Simulation summary

crystal; symmetry; system; functional; remark; result
B20-type MnGe(001); -; t_film = 6.9 Å; RPBE; -; magnetic moment 0.98 μ_B/atom
Na5LiF6; P-3m1, no. 164; neutral Na vacancy (site 3 of 3), 36-atom simulation cell, with respect to the elemental phases; SevenNet-l3i5 (machine-learned potential); -; formation enthalpy 5.22 eV
Ti2GeO6; C222, no. 21; -; DFT-PBE; -; max. Γ phonon freq. (computed cell) 968.3 cm-1
ordered TlSe0.25S0.75; Fmm2, no. 42; -; PET-OMat-S (machine-learned potential); -; "max. Γ phonon freq. (computed cell) 269.4 cm-1; ΔH_mix relative to TlSe (I4/mcm) and TlS (I4/mcm) 2.548 meV/atom"
ordered In0.5Ga0.5Se0.75Te0.25; P3m1, no. 156; Ge-for-Ga substitution (site 1 of 2), with 12.5% germanium; HSE06+D3(BJ); doubtful; "net spin magnetization integrated over the cell 0.000 μ_B; largest local magnetic moment (spin contribution) 0.000 μ_B"
ordered Hf0.5Ti0.5Si(010); Pmc2_1, no. 26; t_film = 10.3 Å; DFT (LDA); doubtful: it includes the strain energy of another functional's geometry; surface energy γ 2.89 J m⁻²
Ta4N5; I4/m, no. 87; -; DFT-PBE; -; DOS near E_F (about ±0.2 eV) 0.165 states/eV per atom
Sc3InGa2N6; Cm, no. 8; C-for-N substitution (next to 1 Ga and 5 Sc), 1 in every 12 substituted; DFT (LDA); doubtful: it includes the strain energy of another functional's geometry; substitution energy E_sub 4.39 eV